With DFT (r2SCAN), we obtain for an O atom (bonded to 2 In and 1 Ga; 2.53 Å from the defect) at interstitial H (charge -1; as a hydroxyl; nearest metals In at 2.6 Å, Zn at 2.6 Å, Ga at 2.7 Å, Ga at 2.8 Å and In at 3.0 Å) in amorphous-phase InGaZnO4 (remark: such values missed their lab check; a learned potential made the glass; metals trap two of the electrons, and in HSE06 such forms are almost never as stable as charge +1; includes a lasting rearrangement of the glass) a ¹⁷O quadrupolar coupling constant C_Q of 5.39 MHz and a quadrupole asymmetry parameter η of 0.51. Calculations on an O atom (bonded to 1 In and 2 Ga; 3.51 Å from the defect) at an O vacancy (charge 0; the missing O was bonded to 1 In and 2 Ga; nearest metals Ga at 1.6 Å, Ga at 1.6 Å, In at 2.1 Å, Zn at 3.2 Å and In at 3.2 Å) in amorphous InGaZnO_x (In/Ga/Zn molar ratio 2/1/1) with DFT (r2SCAN) (remark: such values missed their lab check; a learned potential made the glass) yield a ¹⁷O quadrupolar coupling constant C_Q of 4.70 MHz and a quadrupole asymmetry parameter η of 0.20. With DFT (r2SCAN), we obtain for an O atom (bonded to 3 Ga; 3.47 Å from the defect) at interstitial H (charge -1; as H on metal; nearest metals Ga at 1.5 Å, Ga at 2.3 Å, Ga at 3.0 Å, Ga at 3.4 Å and Ga at 3.5 Å) in amorphous-phase Ga2O3 (remark: such values missed their lab check; a learned potential made the glass; usually not the lowest form at this charge; includes a lasting rearrangement of the glass) a ¹⁷O quadrupolar coupling constant C_Q of 6.11 MHz and a quadrupole asymmetry parameter η of 0.43. Calculations on an O atom (bonded to 1 In, 1 Ga and 2 Zn; 3.74 Å from the defect) at an O vacancy holding two H (charge 0; as two H on metals; the missing O was bonded to 1 In and 2 Ga; nearest metals Ga at 1.8 Å, In at 2.1 Å, Ga at 2.5 Å, Zn at 3.3 Å and Ga at 3.4 Å) in amorphous InGaZnO_x (In/Ga/Zn molar ratio 2/3/1) with LAK on r2SCAN geometries (remark: such values missed their lab check; a learned potential made the glass) yield a ¹⁷O quadrupolar coupling constant C_Q of 2.45 MHz.